{"formula": "ordered MoS1.5Se0.5", "sg": "P-6m2", "case": "ordered P-6m2 structure with 20% unlike-atom pairs", "xc": "PET-MAD-S 1.6+D3(BJ) (machine-learned potential)", "formation energy [eV per atom]": -0.99}
{"formula": "Na2CoFeO4", "sg": "P-3m1", "xc": "PBE", "formation energy [eV per atom]": -1.33}
{"formula": "K2AgF4", "sg": "Cmmm", "xc": "r²SCAN", "remark": "doubtful: it includes the strain energy of another functional's geometry", "formation energy [eV per atom]": -2.15}
{"formula": "Cd2Re2O7", "sg": "Fd-3m", "xc": "PBEsol", "formation energy [eV per atom]": -1.40}